Calculated properties

Q: What does r²SCAN give for In_P near the Al2O3/In-terminated InP(001) interface (4.7 Å into the InP from interface 2, the lower cation-terminated (001) face of InP against Al2O3, at a site bonded to 4 In) (remark: one site in one model; the same calculation in HSE06 missed its lab check)?
A: The Et − Ev (+2/0), InP is 0.24 eV and the Et − Ev (0/-1), InP is 0.74 eV.

Task: estimate the HSE result for H interstitial near the interface between HfO2 and In-terminated InP(001) (1.3 Å into the InP from interface 2, the lower cation-terminated (001) face of InP against HfO2, bonded to 1 O at charge +1, bonded to 1 Hf + 1 In at charge -1) (remark: one site in one model; a metastable level; its depth differs with its charge; this method missed its lab check).
Answer: Et − Ev (0/-1), InP 0.76 eV, depth of the (0/-1) level below the InP conduction band minimum 0.56 eV, (0/-1) charge transition level above the VBM of amorphous HfO2 2.30 eV and separation between the amorphous HfO2 conduction-band edge and the 0/-1 trap level, EC − Et 3.26 eV